Relaxed structures from a DFT study of C on Si's site near the interface of SiO2 on 4H-SiC(11-20)

They can include metastable forms and reference structures, such as a clean host or a free molecule. Learned potentials proposed many of the starting structures, and made any amorphous part.

A periodic cell (C81H4O57Si105, charge -2), relaxed in r2SCAN:
247
Lattice="10.6618 0 0 0 10.0772 0 0.455 0.5969 26.1351" pbc="T T T"
C 8.108 2.12 0.519
Si 2.809 0.159 0.62
C 2.829 2.082 0.583
C 6.422 9.527 0.614
Si 8.124 0.217 0.714
Si 4.575 5.194 0.717
C 4.554 7.084 0.651
C 10.053 7.228 0.735
Si 6.346 7.631 0.659
Si 1.024 2.639 0.768
Si 6.335 2.732 0.768
C 0.938 4.537 0.771
C 6.342 4.604 0.808
Si 9.924 5.359 0.781
C 1.088 9.52 0.751
Si 1.177 7.676 0.887
Si 9.026 2.737 2.139
Si 0.132 0.179 2.225
Si 5.454 0.158 2.165
Si 3.702 2.676 2.189
C 3.69 4.56 2.235
C 7.274 7.116 2.213
Si 3.724 7.72 2.249
Si 9.051 7.779 2.233
C 3.679 9.624 2.19
C 9.02 9.666 2.224
C 5.467 2.047 2.254
C 0.125 2.063 2.258
C 9.033 4.629 2.26
Si 1.917 5.17 2.287
Si 7.253 5.232 2.306
C 1.987 7.041 2.365
C 2.8 2.069 3.738
C 8.139 2.097 3.714
C 6.362 9.626 3.72
Si 2.808 0.176 3.753
Si 8.134 0.204 3.761
Si 1.018 2.689 3.799
Si 6.356 2.692 3.787
C 1.024 4.571 3.811
C 6.357 4.582 3.806
Si 4.585 5.208 3.786
Si 9.916 5.221 3.806
C 4.617 7.108 3.768
C 9.921 7.124 3.775
Si 1.042 7.728 3.825
Si 6.385 7.741 3.766
C 1.034 9.618 3.759
Si 0.14 0.178 5.315
Si 5.471 0.178 5.293
C 0.136 2.069 5.322
C 5.471 2.071 5.312
Si 3.693 2.694 5.303
Si 9.023 2.704 5.298
C 3.697 4.584 5.315
C 9.027 4.591 5.321
Si 1.922 5.212 5.344
Si 7.249 5.218 5.343
C 1.929 7.109 5.341
C 7.26 7.115 5.3
Si 3.707 7.734 5.315
Si 9.03 7.744 5.318
C 3.695 9.624 5.289
C 9.02 9.635 5.293
Si 2.806 0.18 6.849
Si 8.134 0.185 6.847
C 2.804 2.075 6.836
C 8.134 2.078 6.83
C 4.592 7.112 6.838
C 9.922 7.117 6.843
Si 6.368 7.738 6.848
C 1.028 9.627 6.846
C 6.357 9.628 6.827
Si 1.027 2.698 6.873
Si 6.356 2.703 6.868
C 1.034 4.587 6.866
C 6.367 4.59 6.862
Si 4.592 5.215 6.869
Si 9.918 5.22 6.864
Si 1.036 7.737 6.874
C 5.47 2.081 8.396
C 10.798 2.078 8.404
Si 3.695 2.703 8.396
Si 9.02 2.705 8.394
C 3.707 4.589 8.397
C 9.034 4.59 8.375
Si 1.935 5.218 8.414
Si 7.252 5.217 8.428
C 1.927 7.115 8.392
C 7.257 7.117 8.366
Si 3.703 7.735 8.388
Si 9.029 7.738 8.392
C 3.691 9.627 8.377
C 9.021 9.629 8.373
Si 5.468 10.266 8.39
Si 10.797 10.261 8.401
C 2.8 2.073 9.918
C 8.127 2.072 9.913
C 1.052 4.59 9.935
Si 9.93 5.211 9.918
C 4.595 7.111 9.898
C 9.927 7.112 9.908
Si 1.035 7.738 9.938
Si 6.369 7.742 9.914
C 1.02 9.632 9.929
C 6.345 9.635 9.913
Si 2.798 10.257 9.935
Si 8.122 10.261 9.923
Si 1.026 2.705 9.966
Si 6.358 2.73 9.962
C 6.394 4.603 9.959
Si 4.628 5.212 9.957
C 9.072 4.558 11.409
C 7.272 7.138 11.41
Si 3.707 7.724 11.44
C 9.013 9.635 11.444
C 5.456 2.087 11.491
C 10.791 2.085 11.514
Si 3.687 2.7 11.471
Si 9.015 2.698 11.457
C 3.73 4.577 11.484
Si 1.954 5.221 11.491
C 1.933 7.119 11.454
Si 9.039 7.746 11.459
C 3.678 9.619 11.464
Si 5.448 10.267 11.479
Si 10.787 10.271 11.485
Si 7.344 5.265 11.647
Si 9.914 5.24 12.936
C 4.635 7.049 12.904
Si 6.385 7.727 12.949
C 8.081 2.039 12.972
C 2.757 2.054 12.96
C 1.081 4.636 13.027
C 9.956 7.121 12.977
Si 1.053 7.757 13.009
C 0.995 9.639 13.019
C 6.302 9.623 12.992
Si 8.065 10.225 12.983
Si 2.775 10.253 13.02
Si 1.026 2.747 13.079
Si 6.333 2.702 13.078
C 6.417 4.578 13.109
Si 4.633 5.168 13.068
C 7.606 5.433 13.771
C 7.288 6.865 14.34
Si 8.915 2.782 14.416
C 8.887 4.659 14.367
Si 3.822 7.691 14.398
Si 3.612 2.61 14.499
C 2.031 7.221 14.524
Si 8.95 7.662 14.485
C 3.721 9.537 14.5
C 8.946 9.526 14.456
Si 10.648 10.222 14.511
C 5.412 2.042 14.64
C 10.675 2.065 14.58
C 3.692 4.523 14.623
Si 1.943 5.333 14.592
Si 5.515 10.108 14.686
H 8.43 9.881 15.356
H 2.904 2.107 15.694
O 0.814 5.053 15.738
O 4.592 7.204 15.746
O 6.25 9.098 15.724
O 5.673 2.917 15.808
Si 9.857 5.323 15.839
O 9.624 6.942 15.847
O 3.016 9.501 15.811
O 8.422 2.324 15.94
Si 1.748 8.422 15.941
O 0.522 9.484 15.873
O 0.31 2.411 16.005
Si 4.984 4.434 16.023
Si 6.263 7.173 15.965
O 6.187 5.458 16.221
Si 9.64 2.812 16.911
O 9.518 4.426 17.174
O 1.623 7.619 17.342
O 4.146 4.427 17.439
O 6.963 7.41 17.473
O 9.65 2.088 18.333
Si 1.709 7.767 18.933
Si 7.133 8.118 18.882
Si 4.487 4.177 18.97
O 8.581 8.88 18.985
O 5.817 9.067 19.125
O 3.303 7.934 19.226
O 4.133 2.656 19.347
O 6.052 4.352 19.35
O 0.625 8.904 19.373
O 3.55 10.325 19.693
O 1.357 6.453 19.834
Si 4.377 8.969 19.837
Si 9.275 2.111 19.89
O 3.635 5.141 19.937
Si 9.815 9.205 19.989
O 7.722 2.456 20.135
O 7.155 7.15 20.195
Si 3.288 1.69 20.281
O 1.725 2.081 20.251
O 9.671 0.664 20.453
Si 6.829 3.708 20.613
O 10.119 3.189 20.75
Si 2.401 5.677 20.807
Si 0.943 2.997 21.324
O 7.711 4.869 21.298
O 9.717 8.407 21.392
O 4.608 8.606 21.402
O 1.615 4.451 21.5
Si 7.157 6.354 21.587
O 5.788 3.244 21.747
O 3.702 1.733 21.845
O 3.006 6.595 22.009
O 5.648 6.323 22.199
Si 4.4 7.34 22.378
Si 4.999 2.2 22.665
O 8.108 6.981 22.745
O 0.991 2.278 22.793
Si 8.982 8.338 22.815
O 5.914 0.925 22.985
O 7.99 9.566 23.143
Si 7.201 0.662 23.922
O 8.093 2.023 23.929
O 4.392 7.884 23.901
O 4.549 2.896 24.044
O 10.13 8.273 23.967
O 10.05 3.779 24.057
Si 0.863 3.124 24.162
O 2.234 4.006 24.336
O 7.6 4.56 24.433
Si 8.651 3.303 24.748
Si 3.648 3.662 25.124
Si 3.963 8.349 25.374
Si 10.305 8.979 25.403
O 6.48 10.48 25.381
O 4.322 5.095 25.529
Si 7.772 5.799 25.498
O 7.451 7.423 25.46
O 0.972 9.955 25.521
O 3.874 9.99 25.476
O 9.154 10.117 25.525
O 0.765 2.45 25.637
H 6.024 2.892 25.737
O 9.382 5.662 25.675
O 2.474 7.745 25.701
H 1.92 5.529 26.036

A periodic cell (C81H4O57Si105, charge -1, net moment 1 μB), relaxed in r2SCAN:
247
Lattice="10.6618 0 0 0 10.0772 0 0.455 0.5969 26.1351" pbc="T T T"
C 8.107 2.119 0.519
Si 2.808 0.159 0.617
C 2.829 2.082 0.582
C 6.421 9.526 0.611
Si 8.123 0.217 0.71
Si 4.574 5.194 0.713
C 4.553 7.083 0.651
C 10.053 7.227 0.735
Si 6.345 7.63 0.655
C 1.088 9.519 0.75
Si 1.024 2.639 0.764
Si 6.334 2.731 0.764
C 0.937 4.536 0.77
C 6.341 4.603 0.806
Si 9.924 5.358 0.777
Si 1.176 7.675 0.884
Si 9.025 2.736 2.133
Si 0.13 0.179 2.22
Si 5.453 0.157 2.159
Si 3.702 2.675 2.183
C 3.689 4.559 2.234
C 7.273 7.115 2.212
Si 3.723 7.719 2.245
Si 9.05 7.778 2.228
C 3.679 9.623 2.19
C 9.018 9.665 2.223
C 5.467 2.046 2.253
C 0.125 2.063 2.258
C 9.032 4.627 2.259
Si 1.916 5.169 2.282
Si 7.253 5.231 2.3
C 1.986 7.04 2.365
Si 2.807 0.175 3.747
C 2.8 2.067 3.737
C 8.139 2.096 3.714
C 6.362 9.624 3.719
Si 8.133 0.203 3.756
Si 1.018 2.688 3.793
Si 6.356 2.69 3.78
C 1.023 4.57 3.811
C 6.355 4.58 3.805
Si 4.583 5.207 3.78
Si 9.916 5.221 3.8
C 4.616 7.107 3.768
C 9.92 7.123 3.775
Si 1.041 7.727 3.82
Si 6.384 7.74 3.759
C 1.033 9.617 3.758
Si 0.14 0.177 5.308
Si 5.471 0.176 5.285
C 0.136 2.068 5.322
C 5.471 2.069 5.311
Si 3.692 2.692 5.296
Si 9.023 2.702 5.29
C 3.695 4.583 5.314
C 9.026 4.589 5.321
Si 1.921 5.212 5.336
Si 7.249 5.217 5.332
C 1.928 7.108 5.341
C 7.259 7.114 5.3
Si 3.706 7.733 5.308
Si 9.03 7.742 5.312
C 3.694 9.622 5.288
C 9.02 9.634 5.293
Si 2.806 0.178 6.841
Si 8.135 0.182 6.84
C 2.804 2.073 6.836
C 8.134 2.076 6.83
C 4.591 7.111 6.837
C 9.921 7.116 6.843
Si 6.366 7.738 6.84
C 1.028 9.626 6.846
C 6.358 9.626 6.827
Si 1.026 2.696 6.866
Si 6.356 2.696 6.857
C 1.033 4.585 6.865
C 6.363 4.586 6.859
Si 4.588 5.215 6.858
Si 9.919 5.219 6.856
Si 1.036 7.737 6.868
C 5.468 2.074 8.393
C 10.8 2.077 8.405
Si 3.692 2.697 8.389
Si 9.023 2.7 8.385
C 3.702 4.586 8.393
C 9.034 4.588 8.379
Si 1.929 5.218 8.405
Si 7.256 5.219 8.396
C 1.926 7.114 8.393
C 7.256 7.115 8.367
Si 3.701 7.736 8.38
Si 9.031 7.739 8.384
C 3.691 9.625 8.377
C 9.021 9.628 8.373
Si 5.467 10.258 8.383
Si 10.799 10.259 8.395
C 2.803 2.074 9.921
C 8.13 2.073 9.915
Si 6.354 2.699 9.947
C 1.052 4.589 9.94
C 6.372 4.584 9.928
Si 4.601 5.216 9.941
Si 9.933 5.217 9.913
C 4.595 7.111 9.899
C 9.929 7.113 9.909
Si 1.038 7.74 9.934
Si 6.369 7.742 9.909
C 1.022 9.633 9.931
C 6.349 9.633 9.917
Si 2.801 10.257 9.931
Si 8.128 10.256 9.918
Si 1.029 2.702 9.96
C 9.047 4.581 11.422
C 7.277 7.112 11.412
Si 3.707 7.729 11.437
C 9.013 9.63 11.445
C 5.464 2.091 11.496
C 10.79 2.091 11.513
Si 3.688 2.698 11.47
Si 9.015 2.697 11.458
C 3.74 4.579 11.49
Si 1.955 5.224 11.488
Si 7.279 5.223 11.466
C 1.933 7.12 11.457
Si 9.046 7.742 11.452
C 3.681 9.623 11.466
Si 5.453 10.26 11.482
Si 10.788 10.27 11.481
Si 9.947 5.243 12.935
C 4.636 7.058 12.906
C 8.09 2.037 12.974
C 2.762 2.059 12.963
C 1.082 4.631 13.032
C 9.952 7.12 12.981
Si 6.387 7.706 12.956
Si 1.056 7.762 13.01
C 0.995 9.642 13.019
C 6.312 9.61 12.995
Si 8.072 10.218 12.983
Si 2.776 10.258 13.019
Si 1.03 2.739 13.081
Si 6.356 2.708 13.071
C 6.493 4.632 13.099
Si 4.644 5.188 13.067
C 7.513 5.365 14.024
Si 8.92 2.772 14.423
C 8.869 4.676 14.376
C 7.287 6.856 14.375
Si 3.821 7.706 14.4
Si 3.62 2.62 14.5
C 2.033 7.229 14.524
Si 8.959 7.66 14.501
C 8.945 9.522 14.46
C 3.723 9.552 14.501
Si 10.65 10.221 14.515
C 5.426 2.071 14.635
C 10.678 2.067 14.583
C 3.713 4.532 14.616
Si 1.958 5.345 14.593
Si 5.52 10.114 14.683
H 8.429 9.878 15.36
H 2.92 2.124 15.702
O 0.828 5.05 15.734
O 6.247 9.103 15.726
O 5.699 2.947 15.793
O 4.582 7.224 15.752
O 3.016 9.516 15.807
O 8.428 2.333 15.943
Si 9.88 5.332 15.859
O 9.641 6.946 15.854
O 0.523 9.487 15.874
O 0.314 2.414 16.002
Si 4.979 4.447 16.049
Si 6.246 7.214 16.002
Si 1.754 8.43 15.955
O 6.165 5.489 16.257
Si 9.649 2.806 16.924
O 9.525 4.425 17.17
O 1.628 7.621 17.344
O 4.126 4.412 17.444
O 6.971 7.44 17.483
O 9.656 2.085 18.34
Si 1.714 7.769 18.943
Si 7.136 8.137 18.906
Si 4.476 4.167 18.981
O 8.585 8.892 18.993
O 5.815 9.08 19.132
O 3.311 7.932 19.22
O 4.122 2.646 19.344
O 6.044 4.343 19.34
O 0.628 8.908 19.371
O 3.536 10.319 19.698
O 1.357 6.454 19.835
Si 4.374 8.971 19.846
Si 9.274 2.111 19.902
O 3.627 5.137 19.938
Si 9.822 9.208 20
O 7.719 2.455 20.124
O 7.154 7.155 20.201
Si 3.277 1.685 20.288
O 1.716 2.082 20.253
O 9.677 0.667 20.463
Si 6.824 3.704 20.608
O 10.115 3.196 20.752
Si 2.397 5.676 20.815
Si 0.938 2.998 21.33
O 7.707 4.868 21.287
O 9.722 8.402 21.394
O 4.608 8.604 21.407
O 1.61 4.452 21.506
Si 7.156 6.351 21.591
O 5.783 3.239 21.739
O 3.697 1.732 21.848
O 3.005 6.595 22.012
O 5.647 6.319 22.199
Si 4.401 7.337 22.381
Si 4.997 2.198 22.665
O 8.111 6.975 22.747
O 0.987 2.274 22.795
Si 8.983 8.333 22.817
O 5.914 0.923 22.982
O 7.99 9.561 23.142
Si 7.2 0.658 23.919
O 8.093 2.019 23.927
O 4.396 7.881 23.904
O 4.552 2.897 24.043
O 10.131 8.268 23.969
O 10.049 3.779 24.058
Si 0.861 3.122 24.163
O 2.232 4.002 24.337
O 7.597 4.558 24.431
Si 8.65 3.301 24.743
Si 3.648 3.661 25.12
Si 3.963 8.349 25.373
Si 10.306 8.978 25.401
O 6.479 10.478 25.379
O 4.319 5.095 25.529
Si 7.77 5.798 25.494
O 7.449 7.422 25.459
O 0.974 9.954 25.521
O 3.874 9.989 25.476
O 9.155 10.115 25.525
O 0.762 2.447 25.639
H 6.021 2.886 25.736
O 9.38 5.661 25.674
O 2.474 7.743 25.702
H 1.919 5.528 26.034

A periodic cell (C81H4O57Si105, charge -1, net moment 1 μB), relaxed in r2SCAN:
247
Lattice="10.6618 0 0 0 10.0772 0 0.455 0.5969 26.1351" pbc="T T T"
C 8.099 2.116 0.52
Si 2.8 0.158 0.619
C 2.819 2.082 0.583
C 6.414 9.521 0.615
Si 8.115 0.214 0.713
Si 4.567 5.191 0.72
C 4.547 7.081 0.656
C 10.044 7.225 0.736
Si 6.339 7.626 0.663
Si 1.014 2.637 0.765
Si 6.326 2.727 0.77
C 0.928 4.534 0.776
C 6.333 4.599 0.815
Si 9.916 5.355 0.784
C 1.081 9.517 0.753
Si 1.17 7.672 0.885
Si 9.015 2.732 2.139
Si 0.121 0.174 2.225
Si 5.443 0.153 2.165
Si 3.692 2.672 2.187
C 3.68 4.556 2.238
C 7.265 7.111 2.22
Si 9.042 7.774 2.234
C 3.669 9.62 2.193
C 9.009 9.662 2.227
C 5.457 2.042 2.258
C 0.115 2.059 2.258
C 9.022 4.624 2.266
Si 1.906 5.165 2.289
Si 7.244 5.227 2.311
Si 3.714 7.716 2.25
C 1.977 7.036 2.368
C 2.789 2.063 3.739
C 8.129 2.092 3.719
C 6.351 9.62 3.725
Si 2.796 0.171 3.751
Si 8.123 0.198 3.762
Si 1.007 2.683 3.797
Si 6.346 2.686 3.789
C 1.012 4.565 3.816
C 6.345 4.576 3.815
Si 4.572 5.203 3.786
Si 9.905 5.216 3.809
C 4.606 7.103 3.773
C 9.909 7.119 3.781
Si 1.031 7.723 3.825
Si 6.374 7.736 3.769
C 1.022 9.613 3.762
Si 0.128 0.171 5.314
Si 5.459 0.172 5.293
C 0.124 2.062 5.325
C 5.459 2.065 5.32
Si 3.68 2.687 5.3
Si 9.011 2.697 5.299
C 3.683 4.578 5.317
C 9.014 4.584 5.33
Si 1.908 5.206 5.344
Si 7.237 5.212 5.347
C 1.916 7.102 5.345
C 7.247 7.109 5.31
Si 3.694 7.728 5.312
Si 9.018 7.737 5.321
C 3.683 9.617 5.291
C 9.007 9.629 5.3
Si 2.793 0.172 6.844
Si 8.122 0.177 6.85
C 2.792 2.067 6.836
C 8.122 2.071 6.839
C 4.579 7.105 6.84
C 6.345 9.622 6.836
Si 1.012 2.689 6.872
Si 6.345 2.692 6.871
C 1.018 4.577 6.871
C 6.35 4.582 6.877
Si 4.574 5.21 6.863
Si 9.904 5.212 6.87
C 9.907 7.109 6.852
Si 1.022 7.73 6.874
Si 6.353 7.732 6.851
C 1.014 9.619 6.85
C 5.457 2.073 8.408
C 10.784 2.067 8.408
Si 3.678 2.692 8.389
Si 9.008 2.693 8.399
C 3.688 4.58 8.392
C 9.016 4.581 8.393
Si 1.91 5.208 8.414
Si 7.243 5.214 8.421
C 1.912 7.105 8.398
C 7.241 7.111 8.381
Si 3.687 7.729 8.382
Si 9.017 7.732 8.396
C 3.678 9.619 8.379
C 9.006 9.621 8.383
Si 5.454 10.255 8.392
Si 10.784 10.251 8.4
C 2.786 2.063 9.911
C 8.117 2.066 9.93
C 1.022 4.575 9.942
Si 4.586 5.209 9.937
Si 9.908 5.205 9.94
C 4.582 7.105 9.899
C 9.91 7.102 9.919
Si 1.018 7.728 9.938
Si 6.356 7.738 9.922
C 1.004 9.621 9.934
C 6.334 9.631 9.929
Si 2.781 10.25 9.927
Si 8.116 10.251 9.934
Si 1.008 2.69 9.967
Si 6.347 2.702 9.969
C 6.363 4.588 9.968
C 3.693 4.565 11.447
C 7.267 7.12 11.438
Si 3.679 7.725 11.425
C 5.458 2.11 11.525
C 10.77 2.073 11.519
Si 3.67 2.688 11.454
Si 8.996 2.689 11.486
C 9.03 4.571 11.458
Si 1.932 5.201 11.482
Si 7.268 5.229 11.52
C 1.915 7.098 11.453
Si 9.043 7.726 11.473
C 3.667 9.617 11.458
C 8.997 9.615 11.462
Si 5.435 10.28 11.48
Si 10.77 10.252 11.49
C 2.738 2.024 12.924
C 4.608 7.051 12.885
Si 6.338 7.747 12.935
C 8.088 2.032 13.011
C 1.115 4.604 13.037
Si 4.569 5.179 12.999
Si 9.958 5.172 13.001
C 9.94 7.067 12.991
Si 1.045 7.717 13.012
C 0.982 9.59 13.014
C 6.284 9.633 13
Si 2.746 10.226 13.004
Si 8.07 10.211 13.009
Si 1.009 2.703 13.093
Si 6.369 2.75 13.116
C 6.383 4.697 13.131
Si 3.567 2.59 14.449
C 6.813 5.514 14.361
C 7.149 6.998 14.446
Si 3.827 7.677 14.396
Si 9.001 2.742 14.45
C 9.206 4.504 14.458
C 2.055 7.19 14.525
Si 8.961 7.549 14.519
C 8.935 9.443 14.47
C 3.705 9.521 14.499
Si 10.653 10.14 14.527
C 10.725 1.937 14.599
C 5.369 2.049 14.612
C 3.709 4.493 14.58
Si 1.976 5.304 14.61
Si 5.443 10.214 14.606
H 8.464 9.839 15.377
H 2.868 2.081 15.643
O 6.415 5.067 15.604
O 4.697 7.235 15.75
O 6.196 9.398 15.831
O 3.015 9.472 15.812
O 5.459 2.717 15.927
Si 4.999 4.318 15.928
O 1.006 5.052 15.883
Si 10.015 5.219 15.878
O 9.674 6.845 15.852
O 0.508 9.388 15.887
O 0.346 2.34 16.006
O 8.456 2.277 15.962
Si 6.253 7.744 15.952
Si 1.758 8.369 15.957
Si 9.685 2.754 16.928
O 9.627 4.363 17.233
O 4.498 4.696 17.411
O 6.914 7.421 17.416
O 1.677 7.573 17.355
O 9.668 2.007 18.34
Si 1.727 7.781 18.943
Si 7.168 8.069 18.888
Si 4.6 4.312 18.962
O 8.605 8.835 18.958
O 5.872 9.01 19.139
O 3.967 2.871 19.249
O 3.289 8.076 19.241
O 0.62 8.898 19.348
O 6.152 4.301 19.387
O 3.82 10.473 19.607
O 1.415 6.461 19.842
Si 9.328 2.084 19.903
O 3.798 5.366 19.872
Si 4.429 9.026 19.853
Si 9.823 9.184 19.988
O 7.211 7.046 20.14
Si 3.331 1.767 20.212
O 1.729 1.941 20.239
O 7.784 2.428 20.193
O 9.681 0.631 20.478
O 10.197 3.18 20.716
Si 6.907 3.682 20.674
Si 2.501 5.694 20.773
Si 1.021 2.953 21.284
O 1.807 4.363 21.357
O 7.772 4.852 21.357
O 9.716 8.375 21.38
O 4.609 8.646 21.417
Si 7.19 6.335 21.59
O 3.734 1.821 21.778
O 5.837 3.253 21.785
O 3.035 6.593 22.021
O 5.67 6.349 22.166
Si 4.422 7.36 22.38
Si 5.006 2.213 22.67
O 8.108 6.997 22.748
O 1.028 2.301 22.78
Si 8.988 8.348 22.812
O 5.891 0.916 22.988
O 7.992 9.577 23.128
Si 7.188 0.657 23.92
O 8.07 2.023 23.929
O 4.413 7.886 23.908
O 4.528 2.892 24.044
O 10.038 3.764 24.041
O 10.134 8.283 23.962
Si 0.86 3.131 24.154
O 2.222 4.026 24.338
O 7.59 4.559 24.437
Si 8.641 3.3 24.745
Si 3.634 3.667 25.124
Si 3.962 8.348 25.377
Si 10.299 8.979 25.404
O 6.472 10.465 25.379
O 4.317 5.095 25.53
Si 7.766 5.794 25.506
O 7.448 7.418 25.467
O 0.966 9.955 25.524
O 3.868 9.988 25.478
O 9.146 10.115 25.525
O 0.761 2.452 25.628
H 6.011 2.884 25.741
O 9.377 5.649 25.678
O 2.471 7.743 25.701
H 1.909 5.529 26.041

A periodic cell (C81H4O57Si105), relaxed in r2SCAN:
247
Lattice="10.6618 0 0 0 10.0772 0 0.455 0.5969 26.1351" pbc="T T T"
C 8.107 2.121 0.519
Si 2.807 0.163 0.615
C 2.828 2.084 0.584
C 6.421 9.528 0.611
Si 8.123 0.219 0.707
Si 4.574 5.195 0.712
C 4.553 7.085 0.651
C 10.052 7.229 0.735
Si 6.344 7.632 0.654
C 1.088 9.521 0.75
Si 1.024 2.641 0.765
Si 6.334 2.733 0.764
C 0.937 4.538 0.772
C 6.34 4.604 0.809
Si 9.924 5.36 0.776
Si 1.176 7.677 0.882
Si 9.025 2.738 2.13
Si 0.129 0.181 2.218
Si 5.452 0.159 2.157
Si 3.702 2.677 2.182
C 3.689 4.561 2.236
C 7.272 7.117 2.214
Si 3.722 7.721 2.243
Si 9.049 7.78 2.225
C 3.678 9.625 2.192
C 9.018 9.667 2.224
C 5.466 2.048 2.256
C 0.124 2.065 2.26
C 9.031 4.629 2.262
Si 1.915 5.172 2.281
Si 7.252 5.233 2.3
C 1.986 7.042 2.366
Si 2.806 0.177 3.744
C 2.8 2.07 3.741
C 8.139 2.098 3.717
C 6.361 9.626 3.721
Si 8.132 0.205 3.753
Si 1.018 2.69 3.791
Si 6.356 2.692 3.779
C 1.022 4.572 3.814
C 6.354 4.582 3.81
Si 4.582 5.209 3.778
Si 9.915 5.223 3.798
C 4.615 7.109 3.77
C 9.919 7.125 3.777
Si 1.04 7.729 3.817
Si 6.383 7.742 3.757
C 1.032 9.619 3.76
Si 0.14 0.179 5.305
Si 5.47 0.178 5.282
C 0.136 2.07 5.325
C 5.471 2.071 5.316
Si 3.692 2.694 5.294
Si 9.024 2.704 5.287
C 3.695 4.585 5.319
C 9.025 4.591 5.325
Si 1.92 5.214 5.334
Si 7.249 5.219 5.332
C 1.927 7.11 5.343
C 7.258 7.115 5.303
Si 3.705 7.735 5.304
Si 9.029 7.745 5.308
C 3.694 9.624 5.291
C 9.019 9.636 5.295
Si 2.806 0.18 6.838
Si 8.135 0.183 6.835
C 2.805 2.075 6.841
C 8.135 2.078 6.834
C 4.59 7.113 6.84
C 9.921 7.117 6.846
Si 6.364 7.74 6.834
C 1.027 9.628 6.848
C 6.357 9.628 6.83
Si 1.027 2.698 6.863
Si 6.357 2.697 6.856
C 1.032 4.586 6.871
C 6.362 4.587 6.87
Si 4.587 5.218 6.857
Si 9.919 5.221 6.853
Si 1.036 7.739 6.864
C 5.469 2.077 8.4
C 10.801 2.078 8.409
Si 3.691 2.698 8.387
Si 9.024 2.7 8.38
C 3.703 4.587 8.4
C 9.032 4.589 8.386
Si 1.929 5.22 8.402
Si 7.257 5.222 8.397
C 1.926 7.116 8.396
C 7.255 7.116 8.369
Si 3.7 7.739 8.374
Si 9.031 7.741 8.378
C 3.691 9.628 8.381
C 9.021 9.63 8.376
Si 5.467 10.259 8.378
Si 10.8 10.261 8.39
C 2.805 2.076 9.928
C 8.13 2.075 9.919
Si 6.353 2.692 9.949
C 1.053 4.59 9.946
Si 4.591 5.22 9.943
Si 9.938 5.22 9.907
C 4.594 7.113 9.902
C 9.93 7.114 9.911
Si 1.04 7.743 9.929
Si 6.366 7.746 9.897
C 1.022 9.635 9.933
C 6.349 9.636 9.921
Si 2.802 10.259 9.928
Si 8.129 10.257 9.913
Si 1.03 2.701 9.956
C 6.365 4.582 9.95
C 9.048 4.583 11.433
Si 7.294 5.237 11.439
C 7.28 7.115 11.407
Si 3.704 7.734 11.431
Si 9.052 7.75 11.442
C 9.016 9.631 11.446
C 5.465 2.093 11.509
C 10.79 2.092 11.517
Si 3.683 2.695 11.475
Si 9.018 2.69 11.453
C 3.736 4.579 11.503
Si 1.948 5.227 11.489
C 1.932 7.121 11.46
C 3.681 9.625 11.471
Si 5.452 10.258 11.48
Si 10.793 10.27 11.478
Si 9.952 5.26 12.923
C 4.63 7.062 12.907
Si 6.373 7.702 12.937
C 8.092 2.029 12.971
C 2.759 2.058 12.972
C 1.066 4.628 13.048
C 9.958 7.125 12.981
Si 1.067 7.767 13.01
C 0.996 9.644 13.023
C 6.317 9.6 12.998
Si 8.077 10.21 12.978
Si 2.778 10.256 13.024
Si 1.025 2.731 13.082
Si 6.364 2.689 13.077
Si 4.63 5.202 13.07
C 6.509 4.644 13.157
C 7.491 5.357 14.07
C 7.312 6.839 14.338
Si 8.91 2.756 14.42
C 8.811 4.692 14.393
Si 3.817 7.703 14.406
Si 3.617 2.614 14.508
C 2.033 7.228 14.53
Si 8.982 7.667 14.502
C 3.725 9.546 14.512
C 8.944 9.52 14.462
Si 10.654 10.221 14.517
C 5.427 2.068 14.643
C 10.67 2.072 14.586
C 3.717 4.527 14.618
Si 1.956 5.348 14.6
Si 5.523 10.097 14.681
H 8.433 9.873 15.365
H 2.924 2.125 15.716
O 0.816 5.053 15.733
O 4.593 7.199 15.746
O 6.259 9.061 15.709
O 5.694 2.936 15.802
O 3.027 9.505 15.82
O 8.419 2.345 15.939
Si 9.881 5.355 15.877
O 9.641 6.963 15.865
O 0.529 9.491 15.874
O 0.303 2.423 16.001
Si 4.987 4.444 16.049
Si 6.248 7.229 16
Si 1.756 8.429 15.971
O 6.217 5.465 16.15
Si 9.64 2.806 16.932
O 9.5 4.43 17.154
O 1.618 7.606 17.344
O 4.168 4.47 17.448
O 6.973 7.397 17.473
O 9.646 2.094 18.342
Si 7.14 8.107 18.905
Si 4.486 4.193 18.995
Si 1.709 7.764 18.95
O 8.587 8.863 18.974
O 5.818 9.045 19.103
O 3.302 7.948 19.206
O 4.078 2.683 19.329
O 6.059 4.332 19.341
O 0.619 8.901 19.36
O 3.583 10.338 19.665
O 1.359 6.447 19.837
Si 4.381 8.97 19.836
Si 9.273 2.106 19.915
O 3.655 5.186 19.936
Si 9.814 9.193 19.996
O 7.719 2.448 20.134
O 7.158 7.126 20.194
Si 3.277 1.685 20.278
O 1.705 2.042 20.254
O 9.665 0.652 20.448
Si 6.827 3.698 20.622
O 10.123 3.186 20.755
Si 2.406 5.677 20.82
Si 0.949 2.979 21.331
O 7.709 4.859 21.303
O 9.713 8.391 21.388
O 4.61 8.601 21.394
O 1.642 4.426 21.482
Si 7.155 6.342 21.601
O 5.77 3.238 21.736
O 3.698 1.727 21.836
O 2.999 6.602 22.018
O 5.642 6.318 22.196
Si 4.399 7.341 22.382
Si 4.991 2.193 22.666
O 0.992 2.269 22.8
O 8.105 6.977 22.75
Si 8.981 8.333 22.819
O 5.911 0.92 22.979
O 7.991 9.565 23.138
Si 7.198 0.659 23.918
O 8.088 2.021 23.926
O 4.399 7.891 23.9
O 4.544 2.892 24.042
O 10.132 8.27 23.966
O 10.047 3.777 24.054
Si 0.859 3.121 24.166
O 2.228 4.006 24.34
O 7.594 4.559 24.432
Si 8.648 3.303 24.741
Si 3.645 3.663 25.119
Si 3.963 8.353 25.371
Si 10.306 8.98 25.398
O 6.478 10.477 25.378
O 4.319 5.095 25.529
Si 7.771 5.799 25.495
O 7.451 7.423 25.46
O 0.974 9.955 25.522
O 3.875 9.993 25.477
O 9.155 10.117 25.524
O 0.76 2.449 25.643
H 6.017 2.885 25.739
O 9.38 5.658 25.675
O 2.475 7.744 25.702
H 1.919 5.53 26.036
